Compound; Case; Functional; Result
B1-phase GaN with Zn occupying 4.17% and Ge occupying 4.17% of cation sites; unstressed, disorder represented by a single Ga44Zn2Ge2N48 quasirandom cell; r²SCAN+rVV10; "mean Ga charge state from Bader partitioning, positive for electron loss 1.76 e; mean Ge charge state from Bader partitioning, positive for electron loss 2.13 e; mean Zn charge state from Bader partitioning, positive for electron loss 1.23 e; mean N charge state from Bader partitioning, positive for electron loss -1.75 e"
B3-type GaN with cation-site occupancies of 8.33% Ca and 8.33% Sn; unstressed, disorder represented by a single Ga40Ca4Sn4N48 quasirandom cell; r²SCAN+rVV10; "mean Ga charge state from Bader partitioning, positive for electron loss 1.64 e; mean Sn charge state from Bader partitioning, positive for electron loss 1.99 e; mean Ca charge state from Bader partitioning, positive for electron loss 1.45 e; mean N charge state from Bader partitioning, positive for electron loss -1.65 e"